DFT results

| formula | space group | functional | result |
|---|---|---|---|
| Na₂LaPuO₆ | P2₁/c, monoclinic | r2SCAN shifted to the HSE06 gap | refractive index at 589 nm (at 13° from a) 2.23; refractive index at 589 nm (at 22° from c) 2.24; refractive index at 589 nm (along b) 2.25 |
| ZrSnSe₄ | Cmc2₁, orthorhombic | r2SCAN+rVV10 shifted to the HSE06 gap | refractive index at 589 nm (along a) 3.73; refractive index at 589 nm (along b) 3.12; refractive index at 589 nm (along c) 3.75 |
| BaPmAgTe₃ | Cmcm, orthorhombic | r2SCAN+rVV10 shifted to the HSE06 gap | refractive index at 589 nm (along a) 3.26; refractive index at 589 nm (along b) 3.23; refractive index at 589 nm (along c) 3.26 |
| NiIn₂GeO₆ | R3, rhombohedral | r2SCAN+U shifted to the HSE06 gap | refractive index at 589 nm (across c) 2.07; refractive index at 589 nm (along c) 2.02 |
| C₇H₇N₂NdO₈ | P1̄, triclinic | r2SCAN+rVV10 shifted to the HSE06 gap | refractive index at 589 nm (at 44° from a) 1.57; refractive index at 589 nm (at 56° from b) 1.78; refractive index at 589 nm (at 48° from c) 1.87 |
| AsN₂H₆ | P1̄, triclinic | r2SCAN+rVV10 shifted to the HSE06 gap | refractive index at 589 nm (nearly perpendicular to the bc plane) 0.79; refractive index at 589 nm (at 13° from c) 1.85; refractive index at 589 nm (at 26° from b) 2.14 |
| Ca₃SeS₂ | Immm, orthorhombic | r2SCAN shifted to the HSE06 gap | refractive index at 589 nm (along a) 2.26; refractive index at 589 nm (along b) 2.25; refractive index at 589 nm (along c) 2.26 |
| Cs₃Pm₂TbSe₆ | C2/m, monoclinic | r2SCAN+rVV10 shifted to the HSE06 gap | refractive index at 589 nm (perpendicular to the ab plane) 2.36; refractive index at 589 nm (along b) 2.48; refractive index at 589 nm (along a) 2.48 |
| RbIn2NpCl6 | R3 | r2SCAN+rVV10 shifted to the HSE06 gap | refractive index at 589 nm (across c) 1.86; refractive index at 589 nm (along c) 1.87 |
| Ba3Pb2ThO9 | P-3m1 | r2SCAN shifted to the HSE06 gap | refractive index at 589 nm (across c) 2.27; refractive index at 589 nm (along c) 2.24 |
| HBr phase III | - | r2SCAN+rVV10 shifted to the HSE06 gap | refractive index at 589 nm (along a) 1.59; refractive index at 589 nm (along b) 1.81; refractive index at 589 nm (along c) 1.81 |
| CaBi₄Si₃O₁₃ | P6₃, hexagonal | r2SCAN shifted to the HSE06 gap | refractive index at 589 nm (across c) 2.11; refractive index at 589 nm (along c) 2.07 |